Computed values

compound & symmetry & case & functional & result \\
\hline
Cd2AsCl(11-20) surface & No. 156 & 9.0 Å film & PW91 & ionization energy 5.2 eV \\
In3Sb2As & No. 36 & - & DFT (PBEsol) & volume 32 Å³ per atom \\